{"formula": "H interstitial near the amorphous Al₂O₃/amorphous SiO₂ interface", "case": "0.3 Å from interface 2 in a-SiO₂, bonded to 1 O for q = +1 and to 1 Al for q = -1", "xc": "DFT-r2SCAN", "remark": "one site in one model; its depth differs with its charge; the same calculation in HSE06 missed its lab check", "transition level above valence band of amorphous Al2O3 (+1/-1) [eV]": 2.94}